DFT results

crystal; symmetry; method; net spin moment [μ_B/atom]
strontium iridium oxide Sr4Ir6O19; #197; r²SCAN; 0.00
Ca2LuTaO6; Pc; r²SCAN; 0.00
calcium copper titanium oxide CaCu2TiO4; #13; r²SCAN; 0.00
LuZr2TaPbC3; #186; r²SCAN; 0.00